Calculated properties

Task: estimate the DFT (LDA) result for Na2GeS3 [Cmc21] (on the lattice of Ag2GeS3).
Answer: electron effective mass 0.35 electron masses

Q: What does DFT-r2SCAN give for KBaHfNbO6 [F-43m]?
A: The electron effective mass is 0.53 electron masses.

Q: What does DFT-r2SCAN give for C-type La2O3?
A: The electron effective mass is 0.68 electron masses.

Q: What does DFT-PBEsol give for CaZn2S2Se [Imm2]?
A: The electron effective mass is 0.22 electron masses.

Q: What does PW91 give for Au8O3S [P-42m]?
A: The electron effective mass is 0.62 electron masses.

Experimentally, GaAs (F-43m) has an electron mass of 0.068 m_e (Γ valley).
Q: What does PBEsol+D3(BJ) give for wurtzite GaAs [P63mc]?
A: The electron effective mass is 0.04 electron masses.

In the lab, CuCl (F-43m) shows an electron mass of 0.4 m_e (cubic (Td), single crystal).
Q: What does DFT-PBE give for zinc-blende CuCl [F-43m]?
A: The electron effective mass is 0.22 electron masses.

Q: What does DFT (LDA) give for ZnSn3O4 [P4mm] (at 3 GPa)?
A: The electron effective mass is 0.48 electron masses.

Q: What does DFT-PBE give for the lead titanium tin oxide Pb2TiSnO6 [Fm-3m] (-1% uniaxial strain along [110]) (remark: doubtful)?
A: The electron effective mass is 0.31 electron masses.

Task: estimate the DFT (LDA) result for La2LuAlO6 [C2/m] (+1.6% uniaxial strain along [001]).
Answer: electron effective mass 1.11 electron masses

Q: What does DFT-PBEsol give for ScIn2B3N6 [P31m]?
A: The electron effective mass is 0.49 electron masses.

Task: estimate the DFT-r2SCAN result for HfZrTiSiO8 [P2] (+2% biaxial strain in the (100) plane, other dimensions held) (remark: doubtful).
Answer: electron effective mass 1.30 electron masses

Task: estimate the PBE+D3 result for MgZnPI [P3m1] (at 8 GPa).
Answer: electron effective mass 0.22 electron masses

Task: estimate the WC result for ordered Ge0.2Si0.8C [R3m].
Answer: electron effective mass 0.30 electron masses

Q: What does optB88-vdW give for defect chalcopyrite HgAl2Se4 (at 2 GPa)?
A: The electron effective mass is 0.17 electron masses.

Q: What does DFT-PBEsol give for the lithium strontium tantalum oxide Li2SrTa2O7 [I4/mmm]?
A: The electron effective mass is 0.41 electron masses.

Task: estimate the DFT (LDA) result for Si2GeN4 [P21/m] (-2% uniaxial strain along [100]) (remark: doubtful).
Answer: electron effective mass 0.45 electron masses

Q: What does DFT-PBE give for Si5Ge3 [P-43m]?
A: The electron effective mass is 0.33 electron masses.

As measured, GaN (zincblende, F-43m) at ambient pressure has an electron mass of 0.15 m_e.
Q: What does DFT-PBEsol give for zinc-blende GaN (at 3 GPa)?
A: The electron effective mass is 0.16 electron masses.

When TiO2 (anatase, I41/amd) at ambient pressure is measured, the electron mass is 1 m_e (approximate).
Q: What does DFT-PBEsol give for baddeleyite-type TiO2 [P21/c] (at 8 GPa)?
A: The electron effective mass is 1.44 electron masses.

Q: What does DFT (LDA) give for Y2HfSiO7 [Cm] (+1% uniaxial strain along [001])?
A: The electron effective mass is 0.48 electron masses.

Q: What does DFT-PBE give for the zinc tin oxide ZnSn5O6 [Cm] (remark: doubtful)?
A: The electron effective mass is 0.65 electron masses.

Task: estimate the DFT-r2SCAN result for B4N3P [Cm] (+1.5% biaxial strain in the (001) plane, other dimensions held).
Answer: electron effective mass 0.44 electron masses

Q: What does PW91 give for ordered Hf0.75Zr0.25O2 [P-42m] (+1% biaxial strain in the (001) plane)?
A: The electron effective mass is 0.86 electron masses.